[DFT (PBEsol)] W2MoSi6 [No. 21], -2% equibiaxial strain in (010): volume per atom = 13 Å^3/atom
[MACE-MPA-0+D3(BJ) (machine-learned potential)] In2Ga2SSe3 [No. 156], -1% equibiaxial strain in (0001): strain energy Es = 1.673 meV atom⁻¹, mean biaxial stress (tension positive) = -1.023 GPa
[DFT (PBEsol)] cinnabar-type mercuric selenide [No. 152], +4.5% equibiaxial strain in (10-10) (remark: doubtful): theoretical energy band gap = 0.7 eV; vs experimental value: unstrained HgSe (F-43m): band gap 0.0 eV (zero-gap material)
[DFT (PBE)] ZrTaN2 [No. 164] (remark: doubtful: it includes the strain energy of another functional's geometry): formation energy = -1.2 eV per atom